First-principles data

r2SCAN run on L12 AuCu3, lithium dopant on a gold site, 1 out of 8 finished: DOS within ~0.4 eV of EF = 0.278 states/eV per atom
r2SCAN run on ordered Hf4.5Ti0.5In (space group P4/mmm), tantalum dopant on a hafnium site (site 2 of 4), 1 out of 18 finished: DOS within ~0.4 eV of EF = 0.998 states/eV per atom
GAM run on TaNb2Mo3 (space group P4/mmm), vanadium dopant on a niobium site, 1 out of 8 finished: DOS within ~0.4 eV of EF = 0.836 states/eV per atom
r²SCAN+SOC run on Ba4PdSeI2 (space group P2/m), neutral selenium antisite on the palladium site, periodic cell with 32 atoms finished: DOS within ~0.4 eV of EF = 0.655 states/eV per atom